Computed values

When ordered InP$_{0.75}$As$_{0.25}$ (R3m) is calculated with GFN1-xTB (tight binding), the volume per atom is 26.9 Å³/atom.